1. trigonal PtNi$_{5}$ (P$\bar{3}$m1), (10$\bar{1}$0) surface plane, film 6.6 angstroms in thickness: r²SCAN magnetic moment per atom 0.75 μ_B/atom